Simulation summary

formula & symmetry & case & functional & remark & result \\
\hline
bare (110)-oriented tungsten surface & - & F atom (bonded to N; one of 3 alike) of intact adsorbed NF3, surface concentration Γ = 0.88 nm⁻² & r²SCAN ΔSCF on r²SCAN+rVV10 geometries & not checked against measurements; at best metastable, as a reacted form is lower & BE(F 1s) + Φ(adsorbate-free surface) − BE(F 1s, F bonded to N in NF3 gas) -3.88 eV; F 1s BE shift, initial-state part (adsorbate-free surface WF added, reference: F bonded to N in gas-phase NF3) 0.64 eV; F 1s BE shift due to final-state effects, referenced to F bound to N in NF3 vapor (WF of the adsorbate-free surface added to the BE) -4.52 eV \\
Si(001)-2×1 with adsorbed H on all spectator sites & - & band of the symmetric C-H stretch of CH3 bonded to Si (one mode per cell) at the reacting site after the step SiH3CH3(g) → SiH3* + CH3* (at the two atoms of one dimer (bare Si and bare Si)), A_cell = 2.4 nm² & GGA-PBEsol & the product may have lower forms & bond length averaged over the stretching bonds 1.102 Å \\
uncovered, distorted (100) face of TaN in its cubic phase & - & C atom (in C12H30N4W; bonded to N and 3 C; one of 2 alike) of reacted W(NtBu)2(NMe2)2 (split into C10H24N3W (on N and Ta) and C2H6N (on Ta)), surface concentration Γ = 0.65 nm⁻² & r²SCAN ΔSCF on r²SCAN+rVV10 geometries & its lab check passed, but had no case like this; the thin slab distorts; the surface is metastable, as it has a lower form; the slab is probably too thin, so it may be 0.4 eV off; other products may be lower; the hole is probably overscreened in this small cell & binding energy of the C 1s photoemission line (zero at the Fermi level, calibrated using one measured line) 286.69 eV \\
initially bare Ge(100), with buckled dimers (p(2×2)), then modified (added F: 15.6 per nm²) & - & recoil ejection of F from the surface, kick along the outward normal to the F atom, which has 1 F-Ge bond to the surface and is outermost, 1.28 nm² cell at 0 K & RPBE on r²SCAN geometries & the same calculation in r2SCAN missed its lab check on differences between elements' cohesive energies & unrelaxed binding energy of F (cost of removal as a neutral atom, all atoms fixed) 4.69 eV \\
wurtzite ZnO & P63mc & interstitial Ni, in the lowest form on its migration path & HSE & a rival form or path lies close; the supercell may bias an open shell's anisotropy; not checked against measurements & lowest diagonal component of the elastic dipole tensor in its principal axes, for charge state +2 and a Fermi level at the valence band edge (positive if it swells the crystal) 7.0 eV; intermediate principal double-force moment of the defect (elastic dipole, positive = expansive), charge +2, Fermi level at the top of the valence band 12.5 eV; highest elastic dipole principal value for the defect with charge +2, Fermi level at the top of the valence band (expansion positive) 12.5 eV \\
MgO (magnesium monoxide) & - & gallium incorporated on the magnesium sublattice neighboring gallium incorporated on the magnesium sublattice, charge 0, atom: Ga with 6 O at 2.23 to 2.39 Å, part of the defect & r²SCAN & - & ground-state partial charge on gallium from Bader analysis 0.75 e \\
wurtzite AlN & P63mc & Zn on Al's site next to Zn on Al's site, charge -1, spin 1/2, about Cs symmetry & r²SCAN on HSE06 geometries & - & net unpaired spin on all aluminum atoms combined 0.00 electrons; net unpaired spin on all nitrogen atoms combined 0.90 electrons; net unpaired spin on all zinc atoms combined 0.09 electrons \\
Cu(P(CH3)3)(acac) adsorbed on Al/Cu-terminated θ-CuAl2(101) & - & acac: acetylacetonate & RPBE//rev-vdW-DF2 & the same calculation in rev-vdW-DF2 missed its lab check; some starts fell apart, so it may be short-lived & adsorption energy, with more negative values meaning stronger binding -0.89 eV; energy of formation from Cu(s), CH4(g), H2O(g), PH3(g) and H2(g) 7.22 eV \\